Within PBEsol, B2 CoAl in Pm-3m is found to have a ρ of 6.296 g/cm3, an average nearest-neighbor distance of 2.451 Å, a unit-cell parameter a of 2.830 Å and an average Al-site bond length (12 nearest neighbors) of 2.577 Å. As measured, CoAl (Pm-3m) has a density of 6.14 g/cm³ (B2, from lattice parameters) and a = 2.86 Å (CsCl type).
rhombohedral BiCa₄Cu₂Pb in R3̄m was studied in PBE, where its ρ equals 5.459 g/cm3, its average nearest-neighbor distance equals 3.160 Å, its unit-cell parameter a equals 5.303 Å, its unit-cell parameter c equals 26.36 Å and its average Cu-site bond length (14 nearest neighbors) equals 3.485 Å.
cubic In₃Mg in Pm3̄m was studied in PBEsol, where its ρ equals 6.422 g/cm3, its average nearest-neighbor distance equals 3.230 Å, its unit-cell parameter a equals 4.568 Å and its average Mg-site bond length (12 nearest neighbors) equals 3.230 Å. As measured, it has a = 4.6 Å (L1_2 (AuCu3 type)).
Within PBEsol, Ge3C in Cm is found to have a ρ of 5.606 g/cm3, an average nearest-neighbor distance of 2.108 Å, a unit-cell parameter a of 16.07 Å, a b of 3.562 Å, a unit-cell parameter c of 7.330 Å and a lattice angle β of the conventional cell of 103.1 deg.
hexagonal Mo₂N (dimolybdenum nitride) in P6₃/mmc was studied in PBE, where its ρ equals 9.415 g/cm3, its average nearest-neighbor distance equals 2.169 Å, its unit-cell parameter a equals 2.867 Å, its unit-cell parameter c equals 10.20 Å and its average Mo-site bond length (3 nearest neighbors) equals 2.169 Å. Experiment gives Mo2N (phase not stated) a density of 9.46 g/cm³.
tetragonal Ga₂NP in P4/mmm was studied in PBEsol, where its ρ equals 5.776 g/cm3, its average nearest-neighbor distance equals 2.363 Å, its unit-cell parameter a equals 3.350 Å, its unit-cell parameter c equals 4.725 Å and its average Ga-site bond length (6 nearest neighbors) equals 2.367 Å.
Within PBEsol, CsLiMoO4 in Cm is found to have a ρ of 3.175 g/cm3, an average nearest-neighbor distance of 1.938 Å, a unit-cell parameter a of 14.12 Å, a b of 6.143 Å, a unit-cell parameter c of 7.278 Å and a lattice angle β of the conventional cell of 96.61 deg.
cubic PdSe (palladium(II) selenide) in F4̄3m was studied in PBE, where its ρ equals 6.644 g/cm3, its average nearest-neighbor distance equals 2.469 Å, its unit-cell parameter a equals 5.701 Å and its smallest separation between any palladium atom and another atom equals 2.469 Å. When PdSe (P42/m) is measured, the density is 7.8 g/cm³.
orthorhombic PbSi₅Sn₂ in Cmm2 was studied in PBE, where its ρ equals 4.629 g/cm3, its average nearest-neighbor distance equals 2.508 Å, its unit-cell parameter a equals 8.304 Å, its b equals 8.443 Å, its unit-cell parameter c equals 5.986 Å and its average Pb-site bond length (4 nearest neighbors) equals 2.724 Å.
Within r2SCAN, trigonal Al₂BP₃ in P3m1 is found to have a ρ of 2.486 g/cm3, an average nearest-neighbor distance of 2.175 Å, a unit-cell parameter a of 3.637 Å, a unit-cell parameter c of 18.39 Å and a mean distance between the P site and its first-shell neighbors of 2.241 Å.
tetragonal CuRu₂Ti in P4/mmm was studied in PBEsol, where its ρ equals 9.762 g/cm3, its average nearest-neighbor distance equals 2.578 Å, its unit-cell parameter a equals 3.063 Å, its unit-cell parameter c equals 5.683 Å and its average Cu-site bond length (8 nearest neighbors) equals 2.566 Å.
orthorhombic GeLi in Immm was studied in PBEsol, where its ρ equals 3.456 g/cm3, its average nearest-neighbor distance equals 2.467 Å, its unit-cell parameter a equals 4.221 Å, its b equals 5.399 Å, its unit-cell parameter c equals 6.711 Å and its mean distance between the Ge site and its first-shell neighbors equals 2.365 Å. Experimentally, GeLi (I41/a) has a density of 3.75 g/cm³.
tetragonal Bi₂LiPPd₄ in P4/mmm was studied in PBEsol, where its ρ equals 7.904 g/cm3, its average nearest-neighbor distance equals 2.533 Å, its unit-cell parameter a equals 3.855 Å, its unit-cell parameter c equals 12.46 Å and its average Pd-site bond length (2 nearest neighbors) equals 2.393 Å.
Within PBE, tetragonal O₆ScSn₂Ta in P4/mmm is found to have a ρ of 6.834 g/cm3, an average nearest-neighbor distance of 2.150 Å, a unit-cell parameter a of 4.065 Å, a unit-cell parameter c of 8.223 Å and an average Sc-site bond length (6 nearest neighbors) of 2.066 Å.
NaSn in P4/mmm was studied in PBEsol, where its ρ equals 4.671 g/cm3, its average nearest-neighbor distance equals 3.180 Å, its unit-cell parameter a equals 3.180 Å, its unit-cell parameter c equals 4.981 Å and its average Sn-site bond length (12 nearest neighbors) equals 3.297 Å.
Within PBE, Sr4Al2TaNbO12 in I4/mmm is found to have a ρ of 5.855 g/cm3, an average nearest-neighbor distance of 2.100 Å, a unit-cell parameter a of 5.599 Å and an average Sr-site bond length (12 nearest neighbors) of 2.803 Å.
Within PBEsol, Hf2Si3CGe4 in R3m is found to have a ρ of 7.154 g/cm3, an average nearest-neighbor distance of 2.324 Å, a unit-cell parameter a of 3.125 Å, a unit-cell parameter c of 61.26 Å and an average Hf-site bond length (4 nearest neighbors) of 2.775 Å.
Within r2SCAN, rhombohedral B₄GaN₅ in R3m is found to have a ρ of 4.389 g/cm3, an average nearest-neighbor distance of 1.569 Å, a unit-cell parameter a of 2.684 Å, a unit-cell parameter c of 33.28 Å and an average Ga-site bond length (4 nearest neighbors) of 1.837 Å.
cubic BaSnO3 in Pm-3m was studied in PBE, where its ρ equals 6.870 g/cm3, its average nearest-neighbor distance equals 2.268 Å, its unit-cell parameter a equals 4.189 Å and its average Ba-site bond length (5 nearest neighbors) equals 2.962 Å. In experiments on it, the density is 7.23 g/cm³ (cubic perovskite, calculated from measured lattice constant) and a = 4.116 Å (cubic).
tetragonal Al₃N₇Sc₃Y in I4mm was studied in PBE, where its ρ equals 4.364 g/cm3, its average nearest-neighbor distance equals 2.050 Å, its unit-cell parameter a equals 3.187 Å, its unit-cell parameter c equals 30.19 Å and its average Al-site bond length (6 nearest neighbors) equals 2.152 Å.
Within r2SCAN, tetragonal HfO₆Pb₂Ti in P4/mmm (relaxed from Pmmm) is found to have a ρ of 9.309 g/cm3, an average nearest-neighbor distance of 2.145 Å, a unit-cell parameter a of 4.049 Å, a unit-cell parameter c of 8.017 Å and a smallest separation between any lead atom and another atom of 2.784 Å.
Within PBEsol, monoclinic GeIn₄O₈ in C2/m is found to have a ρ of 6.352 g/cm3, an average nearest-neighbor distance of 2.009 Å, a unit-cell parameter a of 12.90 Å, a b of 3.236 Å, a unit-cell parameter c of 10.19 Å and a lattice angle β of the conventional cell of 125.8 deg.
Within PBEsol, cubic Cd₃Sb₂ in Pn3̄m is found to have a ρ of 6.382 g/cm3, an average nearest-neighbor distance of 2.906 Å, a unit-cell parameter a of 6.711 Å and an average Cd-site bond length (4 nearest neighbors) of 2.906 Å. Measurements on Cd3Sb2 (monoclinic) find a density of 7.07 g/cm³.
hexagonal SrSnO₃ (strontium stannate) in P6₃/mmc was studied in PBEsol, where its ρ equals 5.645 g/cm3, its average nearest-neighbor distance equals 2.234 Å, its unit-cell parameter a equals 5.644 Å, its unit-cell parameter c equals 5.424 Å and its average O-site bond length (2 nearest neighbors) equals 2.087 Å. Experiment gives SrSnO3 (orthorhombic, Pnma) a density of 6.56 g/cm³ (powder, X-ray density).